DFT results

CoAl(100) contact on YNiSb(100) / r²SCAN+rVV10 with HSE06 band edges (remark: this method failed a lab check: a barrier's change between two metals on one substrate) / electron barrier 0.308 eV / hole barrier 0.0929 eV
La₂Zr₂O₇(110) with a Li(110) overlayer / r²SCAN+rVV10 (remark: this method failed a lab check: work of separation) / work of separation 1.04 J/m²